Computed values

zinc-blende Ge$_{0.5}$Si$_{0.5}$ (space group F-43m), Zn$_\text{Si}$ defect, ordered model, q = -2, n$_{def}$ = 1×10²⁰ cm⁻³, T = 300 K, BTE-RTA without phonon-carrier scattering; HSE06 (partly with r2SCAN force constants) + T-matrix and Boltzmann transport (remark: the same calculation in r2SCAN missed its lab check on dopants that give free carriers; the real, disordered material conducts heat much less well); phonon frequency f_50 at 50% of the accumulated κ$_{ph}$ 1.5 THz; phonon mean free path Λ corresponding to a normalized cumulative thermal conductivity of 50% 880 nm
HfO$_{2}$:Ca (Pca2₁, 3.12% cation-site substitution, 1.56% of O sites vacant for charge balance), σ = 0, single SQS configuration, Hf$_{31}$CaO$_{63}$; r2SCAN+rVV10; mean static dielectric constant at fixed strain 20.8; static dielectric constant along the long a axis at fixed strain 18.7; ε$_{22}$(0), electronic plus ionic, at fixed strain 22.1; low-frequency dielectric constant along [001], the polar axis, at constant strain 21.8